r²SCAN gives Sc$_{12}$Pt$_6$Bi [Im-3, no. 204] a Sc 3d contribution to N(E$_F$) in states per eV per Sc atom of 0.65, a Pt 5d contribution to N(E$_F$) in states per eV per Pt atom of 0.076, a Bi 6s contribution to N(E$_F$) in states per eV per Bi atom of 0.017 and a Bi 6p contribution to N(E$_F$) in states per eV per Bi atom of 0.12.